First-principles data

Compound  Symmetry  Case  Theory  Volume [Å³ per atom]
VFeO3  #161  biaxially strained by -3% in the (0001) plane  r²SCAN  9.7